With r²SCAN ΔSCF on r²SCAN+rVV10 geometries, we obtain for a W atom (bonded to 4 N, and to N of the surface) of intact adsorbed W(NtBu)2(NMe2)2 on clean (100) facet of the cubic polymorph of TaN (distorted structure) (0.65 nm⁻² coverage) (remark: not checked against measurements; the thin slab distorts; the surface is metastable, as it has a lower form; the slab is probably too thin, so it may be 0.4 eV off; at best metastable, as a reacted form is lower; a bond of the surface opens; less sure for a transition metal in a compound) a core-level W 4f7/2 binding-energy shift (relative to W bonded to 4 N in gaseous W(NtBu)2(NMe2)2, after adding the adsorbate-free surface's work function) of -1.99 eV, an initial-state part of the W 4f7/2 shift (relative to W bonded to 4 N in gaseous W(NtBu)2(NMe2)2, after adding the adsorbate-free surface's work function) of 0.64 eV and a final-state (screening) part of the W 4f7/2 shift (relative to W bonded to 4 N in gaseous W(NtBu)2(NMe2)2, after adding the adsorbate-free surface's work function) of -2.63 eV.
Calculations on a W atom (bonded to 4 N, and to 3 N of the surface) of intact adsorbed W(NtBu)2(NMe2)2 on bare β-Si3N4(0001) (coverage 0.67 per nm²) with HSE06 ΔSCF on r²SCAN+rVV10 geometries (remark: not checked against measurements; the surface is metastable, as it has a lower form; partly dissociated, with a bond stretched by over 18%; less sure, as electrons probably drifted into a level that the hole pulls down; less sure for a transition metal in a compound) yield a core-level W 4f7/2 binding-energy shift (relative to W bonded to 4 N in gaseous W(NtBu)2(NMe2)2) of 2.02 eV.
With r²SCAN ΔSCF on r²SCAN+rVV10 geometries, we obtain for a W atom (in F5W; bonded to 5 F, and to 2 O of the surface) of the adsorbed product of the step WF6 → WF5* + F* on bare monoclinic HfO2(-111) (coverage 0.76 per nm²) (remark: not checked against measurements; the product may have lower forms; less sure, as electrons probably drifted into a level that the hole pulls down; less sure for a transition metal in a compound) a W 4f7/2 binding energy shift relative to W bonded to 6 F in gas-phase WF6 of -3.43 eV and a screening term in ΔE_B(W 4f7/2) relative to W bound to 6 F in WF6(g) of -2.24 eV.
Calculations on a W atom (in Cl3W; bonded to 3 Cl, and to 3 O of the surface) of the adsorbed product of the step O-H* + O-WCl4* → (O)2WCl3* + HCl (earlier: WCl5 binds at O-H and loses Cl as HCl) on hydroxylated α-Al2O3(0001), with 15.3 bridging OH per nm² (coverage 0.73 per nm²) with PBEsol ΔSCF on r²SCAN+rVV10 geometries (remark: not checked against measurements; the product may have lower forms; less sure, as electrons probably drifted into a level that the hole pulls down; about the mean of a spin-split line; less sure for a transition metal in a compound) yield a W 4f7/2 binding energy shift relative to W bonded to 6 F in gas-phase WF6 of -7.10 eV.